Calculations on the (010) surface of ScInN2 [Pmmn] (9.0 Å film) with DFT (LDA) yield an EA of 2.9 eV.
With DFT (LDA), we obtain for Li₆VBr₈ [I4/mmm, no. 139] a unit cell dimension a of 7.511 Å and a lattice constant c of 10.62 Å.
With DFT-PBEsol, we obtain for a neutral Zr vacancy defect (VZr) (site 1 of 2) in ordered Hf₀.₂₅Zr₀.₇₅O₂ [I4̄2m, no. 121] (24-atom cell, μ_i = μ_i(pure element)) a defect formation energy of 16.9 eV.
With WC, we obtain for a neutral O interstitial in fcc La [Fm-3m] (36-atom cell) a DOS near E_F (about ±0.4 eV) of 1.593 states/eV per atom.
Calculations on the (110) β-LiAg surface [Pm3̄m, no. 221] (film thickness 6.7 Å) with PET-OMat-S (machine-learned potential) yield a surface energy of 0.6 J m⁻².
Calculations on a Bi-for-Zr substitution (BiZr) (site 2 of 2) in Zr₃SiO₈ [Cmmm, no. 65] (1/6 substitution) with AM05 (remark: doubtful) yield a total spin moment per cell of 0.333 μ_B and a maximum atom-resolved spin moment of 0.052 μ_B.
With PET-OMat-S (machine-learned potential), we obtain for Pt₃Ni₃Ge₂Si [Pm, no. 6] a volume of 14 Å³/atom.
With PBE0, we obtain for I substituting for Te in Mg3ZnTe4 [P-43m] (1 in 16) (remark: doubtful: the k-mesh, or the interpolation on it, may be too coarse) a calculated largest gap near E_F of 2.337 eV.
Calculations on ordered Si₀.₅Ge₀.₅ [Cmc2₁, no. 36] with DFT-PBEsol yield a maximum zone-centre vibrational frequency of the computational cell of 405.1 1/cm.
Calculations on As substituting for S in BaNa2S2 [P-3m1] (1 in 12) with DFT-r2SCAN yield a unit cell dimension a of 4.581 Å, a lattice constant c of 7.534 Å, an average bond length at the dopant site (7 nearest neighbors) of 3.100 Å and a per-atom volume change ΔV/V_0 of 1.583 %.
With DFT-PBE, we obtain for HfZrCN [P4/mmm] a lowest optical-branch frequency at the BZ center (negative for an imaginary mode) of 180.5 1/cm.
Calculations on a neutral S vacancy defect (VS) (next to 1 Hg and 3 Zn) in ordered Hg₀.₅Zn₀.₅S₀.₇₅Se₀.₂₅ [P3m1, no. 156] (supercell size: 32 atoms) with HSEsol yield a calculated largest gap near E_F of 0.938 eV and a calculated E_gap (HOMO-LUMO) of 0.938 eV.
With PBE+D3(BJ), we obtain for ordered In₀.₅Ga₀.₅Se [R3m, no. 160] a lowest optical-branch frequency at the BZ center (negative for an imaginary mode) of 46.32 1/cm.
With DFT-PBE, we obtain for a neutral Te-on-Se antisite in CdZnSeTe [R3m] (28-atom cell) a mean outward relaxation of the nearest neighbours around the defect of 0.133 Å and a maximum atomic displacement in the host lattice of 0.141 Å.
With PBE+D3, we obtain for BaSeS [Cc] a volume of 31 Å³/atom.
Calculations on AuCuSb₂ [P3̄m1, no. 164] with PBEsol+D3 yield a DOS near E_F (about ±0.2 eV) of 0.419 states/eV per atom and a Fermi-surface average of v_F of 8.374 10⁵ m/s.
With PBE+D3(BJ), we obtain for an atomically thin sheet of InSb₃Se₂Te₄ [Pm, no. 6] (1L) (remark: doubtful) an EA of 4.4 eV.
Calculations on neutral Cu in an interstitial position (Cuᵢ) in ordered Sn₀.₅Ge₀.₅S₁.₅Se₀.₅ [C2/m, no. 12] (24-atom cell, μ_i = μ_i(pure element)) with DFT (LDA) yield a defect formation energy of -0.6 eV.
With PBE+D3(BJ), we obtain for an atomically thin sheet of Bi₃SbTe₆ [Pm, no. 6] (2-layer stack) (remark: doubtful) an EA of 4.4 eV.
With PBEsol+D3(BJ), we obtain for the (112̄0) LaAgF₄ surface [R3̄m, no. 166] (film thickness 4.1 Å) an E_vac − E_VBM of 6.7 eV.
With DFT-PBEsol, we obtain for the (110) MoNi surface [P4/mmm, no. 123] (film thickness 7.4 Å) a surface energy of 2.8 J m⁻².
Calculations on ordered GaSc₁.₅Al₀.₅BN₄ [C2, no. 5] with DFT-PBE yield an average distance between Al and its 4 nearest neighbours of 1.915 Å and an average distance between Sc and its 4 nearest neighbours of 2.127 Å.
Calculations on a neutral Ge vacancy defect (VGe) in Ge₃N₄ [I4̄3d, no. 220] (supercell size: 28 atoms) with rSCAN yield a calculated E_gap (HOMO-LUMO) of 0.682 eV.
With DFT-PBE, we obtain for a neutral P-on-Ga antisite defect (PGa) in In₂GaPAs₂ [P3m1, no. 156] (24-atom cell, μ_i = μ_i(pure element)) (remark: doubtful) a defect formation energy of 1.8 eV.